[PBEsol] CoPt3, (111) surface slab, about 11 Å thick, with Zn for the outermost Co: average nearest-neighbour interatomic distance = 2.671 Å, distance between the outermost atomic planes = 9.091 Å, first-neighbor distance from a substitutional site to the film's host atoms = 2.712 Å
[r²SCAN] YNi4Sn6 (space group I-42m), (001) facet, 4.6 Å film: average nearest-neighbour interatomic distance = 2.635 Å, slab thickness between the outermost nuclei = 4.047 Å, minimum distance between any two atoms = 2.571 Å
[HSE06] KTlCl2 (space group R3m), (11-20) facet, 8.7 Å film: average nearest-neighbour interatomic distance = 2.999 Å, slab thickness between the outermost nuclei = 6.796 Å, minimum distance between any two atoms = 2.877 Å
[r²SCAN] Ba2LaAg6 (space group P6/mmm), (10-10) surface, 14.4 Å film: average nearest-neighbour interatomic distance = 2.954 Å, slab thickness between the outermost nuclei = 11.94 Å, minimum distance between any two atoms = 2.687 Å
[r²SCAN] Ti2TaFe (space group P4/mmm), (110) facet, 6.3 Å film: average nearest-neighbour interatomic distance = 2.537 Å, slab thickness between the outermost nuclei = 4.229 Å, minimum distance between any two atoms = 2.384 Å
[r²SCAN] BaCo2Ga5 (space group Immm), (100) facet, 8.1 Å film: average nearest-neighbour interatomic distance = 2.470 Å, slab thickness between the outermost nuclei = 6.721 Å, minimum distance between any two atoms = 2.258 Å
[r²SCAN] CuIrS2 (space group R-3m), (11-20) facet, 14.3 Å film: average nearest-neighbour interatomic distance = 2.189 Å, slab thickness between the outermost nuclei = 12.38 Å, minimum distance between any two atoms = 2.128 Å
[HSE06] LiCaAs (space group Pnma), (001) facet, 7.8 Å film: average nearest-neighbour interatomic distance = 2.647 Å, slab thickness between the outermost nuclei = 6.632 Å, minimum distance between any two atoms = 2.488 Å
[PBEsol] CrN (space group P63/mmc), (11-20) facet, 4.0 Å film: average nearest-neighbour interatomic distance = 1.885 Å, slab thickness between the outermost nuclei = 2.605 Å, minimum distance between any two atoms = 1.853 Å
[PBEsol] BaVNiP2 (space group I-4m2), (100) facet, 5.8 Å film: average nearest-neighbour interatomic distance = 2.442 Å, minimum distance between any two atoms = 2.177 Å
[r²SCAN] Ta4Ru5Zn (space group P4/mmm), (110) facet, 8.9 Å film: average nearest-neighbour interatomic distance = 2.584 Å, slab thickness between the outermost nuclei = 7.174 Å, minimum distance between any two atoms = 2.474 Å
[HSE06] Mn2SnF6 (space group P-31m), (11-20) facet, 8.3 Å film: average nearest-neighbour interatomic distance = 2.093 Å, slab thickness between the outermost nuclei = 7.603 Å, minimum distance between any two atoms = 2.022 Å
[r²SCAN] Au2Zn2In (space group P4/mbm), (100) facet, 3.9 Å film: average nearest-neighbour interatomic distance = 2.726 Å, slab thickness between the outermost nuclei = 2.258 Å, minimum distance between any two atoms = 2.686 Å
[PBEsol] Cs2PuO2Cl4 (space group C2/m), (001) facet, 17.7 Å film: average nearest-neighbour interatomic distance = 2.508 Å, slab thickness between the outermost nuclei = 14.85 Å, minimum distance between any two atoms = 1.750 Å
[r²SCAN] K2NiF4-type K2CoF4 (space group I4/mmm), (001) surface, 6.5 Å film: average nearest-neighbour interatomic distance = 2.223 Å, slab thickness between the outermost nuclei = 4.003 Å, minimum distance between any two atoms = 2.001 Å
[r²SCAN] D1a WNi4, (101) facet, 6.0 Å film: average nearest-neighbour interatomic distance = 2.415 Å, slab thickness between the outermost nuclei = 5.129 Å, minimum distance between any two atoms = 2.393 Å
[r²SCAN] NbW4Mo (space group C2/m), (100) facet, 11.7 Å film: average nearest-neighbour interatomic distance = 2.641 Å, slab thickness between the outermost nuclei = 10.09 Å, minimum distance between any two atoms = 2.545 Å
[r²SCAN] NbCr (space group Pm-3m), (110) facet, 6.5 Å film: average nearest-neighbour interatomic distance = 2.644 Å, slab thickness between the outermost nuclei = 4.503 Å, minimum distance between any two atoms = 2.613 Å
[PBEsol] Co2ZnSi, (110) surface slab, about 11 Å thick (on the ordered crystal's own axes), with Fe for the outermost Co: average nearest-neighbour interatomic distance = 2.366 Å, distance between the outermost atomic planes = 9.837 Å, first-neighbor distance from a substitutional site to the film's host atoms = 2.322 Å
[r²SCAN] HfNb2B4 (space group Immm), (100) surface, 7.9 Å film: average nearest-neighbour interatomic distance = 2.046 Å, slab thickness between the outermost nuclei = 6.447 Å, minimum distance between any two atoms = 1.748 Å
[PBEsol] LaPdAuGe2, (100) surface slab, about 9 Å thick (on the ordered crystal's own axes), with Ag for the outermost Au: average nearest-neighbour interatomic distance = 2.637 Å, distance between the outermost atomic planes = 6.856 Å, first-neighbor distance from a substitutional site to the film's host atoms = 2.607 Å
[r²SCAN] Na3LaCl6 (space group R-3), (11-20) facet, 10.5 Å film: average nearest-neighbour interatomic distance = 2.711 Å, slab thickness between the outermost nuclei = 9.504 Å, minimum distance between any two atoms = 2.652 Å
[r²SCAN] Sc2Cu2Sn (space group Cmmm), (110) facet, 7.9 Å film: average nearest-neighbour interatomic distance = 2.559 Å, slab thickness between the outermost nuclei = 6.288 Å, minimum distance between any two atoms = 2.385 Å
[r²SCAN] CaFeC (space group P4/nmm), (101) surface, 12.6 Å film: average nearest-neighbour interatomic distance = 2.192 Å, slab thickness between the outermost nuclei = 11.37 Å, minimum distance between any two atoms = 1.821 Å